Computed values

According to r²SCAN, an O atom (bonded to 2 In and 1 Zn; to 2 In and 2 Zn without the defect; 2.66 Å from the defect) at an O vacancy (charge +2; the missing O was bonded to 3 In and 1 Ga; nearest metals In at 2.2 Å, Ga at 2.4 Å, In at 2.4 Å, In at 2.6 Å and Ga at 3.4 Å) in InGaZnO4 in the amorphous state (remark: such values missed their lab check; a learned potential made the glass) has a C_Q(¹⁷O) of 3.49 MHz and a quadrupole asymmetry parameter η of 0.46.